Calculated properties

When Sn4GeS5 (space group I4) is calculated with r²SCAN, the enthalpy of formation is -0.36 eV/atom.
We ran r²SCAN on tetragonal La5Te (space group No. 123) and found that its enthalpy of formation is -0.50 eV/atom.